Computed values

GGA-PBEsol predicts that ordered Hf₀.₅Zr₀.₅Se₂ (I4̄m2, no. 119) (-1.5% [001] uniaxial strain) has a strain energy Es of 0.664 meV per atom and a σ_uniaxial (tensile > 0) of -0.592 GPa.

LDA gives SnSb₂Se₂Te₂ (R3̄m, no. 166) a formation enthalpy of -0.12 eV/atom.

SevenNet-l3i5 (machine-learned potential) predicts that HfSiC₂ (R3m, no. 160) (remark: without LO-TO splitting) has a highest optical phonon frequency at Γ of 800 1/cm.

LDA gives Ag₄Zr₃Ge₂ (P6̄2m, no. 189) (biaxially strained by -3% in the (0001) plane) an average volume per atom of 17.2 Å³/atom.